Calculated properties

| compound | symmetry | case | functional | remark | result |
|---|---|---|---|---|---|
| AuLaO₃ | P2₁/m, monoclinic | (100)-oriented surface, 7.6 Å film | r2SCAN+rVV10 | - | conduction band minimum below the vacuum level 2.36 eV |
| KBH4 | P42/nmc | (001) surface, 9.8 Å film | DFT-HSE06 | - | conduction band minimum below the vacuum level 0.64 eV |
| Ga₂S₂Te | I4₁md, tetragonal | - | DFT-r2SCAN | - | cell volume per atom 26.0 Å³ per atom |
| Na6OTe2 | P-3m1 | (10-10) surface, 17.6 Å film | DFT-PBEsol | - | conduction band minimum below the vacuum level 3.26 eV |
| HfZr2Ti4N7 | R3m | O substituting for N (site 4 of 7), 14.3% O | DFT-r2SCAN | - | a 3.094 angstrom; unit cell dimension c 53.52 angstrom; mean dopant–neighbour distance over the 6 closest atoms 2.277 angstrom; atomic volume change ΔΩ/Ω_0 0.125 % |
| Nb₃Se₅ | P1, triclinic | - | DFT-r2SCAN | - | a 6.090 angstrom; lattice parameter b 7.472 angstrom; unit cell dimension c 8.281 angstrom |
| TaLuN₂O | Pmc2₁, orthorhombic | neutral V_{N} (site 2 of 3), 40-atom cell, from the pure elements | r2SCAN+D3(BJ)+SOC | doubtful: it includes the strain energy of another functional's geometry | formation energy 3.91 eV |
| CuSr₂F₆ | Cmce, orthorhombic | neutral V_{F} (3-fold site), 36-atom cell | PBEsol+DMFT | - | maximum dynamically screened moment of a d shell in the paramagnetic state 0.963 μ_B; largest instantaneous d-electron local moment 0.988 μ_B |
| Sn₄AgNi₂ | R-3m, rhombohedral | - | PET-OMat-S (machine-learned potential) | - | wavenumber of the lowest-lying optical phonon at the Brillouin zone centre (negative if imaginary) 60.09 1/cm |
| CoFeVTi | F-43m, cubic | - | DFT-r2SCAN | - | a 5.866 angstrom; D_calc 7.029 g/cm³; mean nearest-neighbour distance 2.540 angstrom; shortest interatomic distance 2.540 angstrom |
| Ni₄IrNb | F-43m, cubic | neutral Nb_{Ir}, 24-atom cell, from the pure elements | DFT-HSE06 | doubtful: it includes the strain energy of another functional's geometry | formation energy 0.25 eV |
| MoAl12 | Im-3 | - | SCAN+rVV10 | doubtful | average DOS within approximately ±0.4 eV of the Fermi level 0.301 states/eV per atom |
| Pd₃Pt₂ | I4/mmm, tetragonal | neutral V_{Pt}, 25-atom cell | DFT-r2SCAN | - | average outward displacement of the defect's nearest neighbors -0.040 angstrom; maximum atomic displacement in the host lattice 0.067 angstrom |
| Ru2Rh9Pt | P4/mmm | neutral Rh vacancy (site 3 of 4), 48-atom cell | r2SCAN+D3(BJ) | - | average DOS within approximately ±0.4 eV of the Fermi level 1.187 states/eV per atom |
| GaIr₃Y₂ | P6₃/mmc, hexagonal | (10-10)-oriented surface, 14.2 Å film | r2SCAN+SOC | - | average DOS within approximately ±0.2 eV of the Fermi level 0.722 states/eV per atom |
| Cu₂NaKRb₂As₂ | Pm, monoclinic | - | DFT-HSE06 | - | calculated band gap 1.61 eV |